Computed values

Q: What does GGA-PBEsol give for RbLiMgSe2 [I-4m2]?
A: The mean electronic dielectric constant ε$_{∞}$ is 4.351, the direction-averaged n(0) is 2.086 and the Δn (n$_{e}$ − n$_{o}$) is -0.082.

Q: What does SevenNet-0 (machine-learned potential) give for InGa$_{3}$N$_{4}$ [No. 160] (+2.25% shear strain between [1-100] and [11-20])?
A: The strain energy per atom is 1.625 meV/atom and the tangential stress is 1.811 GPa.

Task: estimate the LAK result for CdSnSeO$_{6}$ [No. 149].
Answer: theoretical bandgap energy 1.8 eV

Q: What does r²SCAN give for Hf$_{3}$Rh [No. 225] (on the lattice of Nb3Rh)?
A: The average DOS within approximately ±0.2 eV of the Fermi level is 1.026 states/eV per atom, the mean Fermi velocity ⟨v$_{F}$⟩ is 4.488 10⁵ m/s, the isotropically averaged Drude plasma energy is 6.332 eV and the direction-averaged ρλ is 6.531 10⁻¹⁶ Ω m².

Q: What does r²SCAN give for HfTiMoCo [P4mm] (remark: without LO-TO splitting)?
A: The highest optical phonon frequency at Γ is 280 1/cm.

Task: estimate the optB88-vdW result for BaCuSn3 [I4mm].
Answer: C33 79.38 GPa, C44 25.82 GPa, Poisson's ratio (Hill) 0.317, polycrystalline longitudinal sound velocity 3.348 km/s, shear sound speed (polycrystalline) 1.733 km/s and Debye temperature Θ$_{D}$ from the average sound velocity 190.3 K

Task: estimate the HSEsol result for Al3NAs2 [I-4m2].
Answer: theoretical minimum direct band gap 0.938 eV

Task: estimate the r²SCAN+rVV10 result for YBr3 [C2/m].
Answer: density 3.962 g/cm^3, ⟨d$_{NN}$⟩ 2.794 Å, cell parameter a 7.080 Å, unit-cell parameter b 12.23 Å, lattice parameter c 6.780 Å and lattice parameter β (conventional cell) 110.3 °
In experiments on YBr3 (FeCl3 type, R-3), the density is 3.95 g/cm³.

Q: What does r²SCAN give for MgIn$_{2}$GeN$_{4}$ [No. 82]?
A: The CBM effective mass is 0.14 m_0.

Task: estimate the optB88-vdW result for Ga$_{4}$Pb [No. 87] (on the lattice of Al4Pb).
Answer: average DOS within approximately ±0.2 eV of the Fermi level 0.440 states/eV per atom

Q: What does r²SCAN+D3(BJ) give for HgGaBr$_{4}$ [No. 2]?
A: The cell parameter a is 6.690 Å, the unit-cell parameter b is 6.773 Å, the lattice parameter c is 9.792 Å, the density is 5.214 g/cm^3, the ⟨d$_{NN}$⟩ is 2.378 Å and the min. Hg–1NN distance is 2.578 Å.

Q: What does MACE-MPA-0 (machine-learned potential) give for ZrCu$_{2}$SiGe [No. 63]?
A: The G$_{VRH}$ is 58.80 GPa, the E$_{Hill}$ is 154.7 GPa, the Γ-point frequency of the computational cell's topmost phonon branch is 422.3 1/cm, the formation energy referenced to the I4/mmm phases of ZrCu$_{2}$Si$_{2}$ and ZrCu$_{2}$Ge$_{2}$ is 1.137 meV/atom, the Poisson's ratio (Hill) is 0.315 and the polycrystalline longitudinal sound velocity is 5.548 km/s.

Q: What does r²SCAN give for Hf2NbCN2 [I4/mmm]?
A: The electron-phonon resistivity at 300 K is 23 micro-ohm cm.

Q: What does GGA-PBEsol give for Sr$_{2}$ZrPbO$_{6}$ [No. 6]?
A: The formation energy per atom is -2.5 eV atom⁻¹.

Q: What does GGA-PBEsol give for AlInWO6 [P312] (+2% biaxial strain in the (10-10) plane, other dimensions held) (remark: without LO-TO splitting)?
A: The highest optical phonon frequency at Γ is 789 1/cm.

Task: estimate the PET-OMAD-S (machine-learned potential) result for In$_{4}$P$_{2}$BiSb [No. 115].
Answer: C44 25.57 GPa, Poisson's ratio (Hill) 0.321, polycrystalline longitudinal sound velocity 3.572 km/s, shear sound speed (polycrystalline) 1.836 km/s and Debye temperature Θ$_{D}$ from the average sound velocity 196.2 K